Computed values

Sn2TiTe5Se [Cm, monoclinic] | DFT (LDA) (remark: doubtful: it includes the strain energy of another functional's geometry) | energy of mixing from Sn2TiSe6 and Sn2TiTe6 in the P-31m structure: -2.965 meV/atom